Simulation summary

* MgPd3Au12 (P4/mmm), Pt substituting for Pd (site 2 of 2), 1 in 6: r2SCAN D(E) averaged from about 0.4 eV below to about 0.4 eV above EF 0.303 states/eV per atom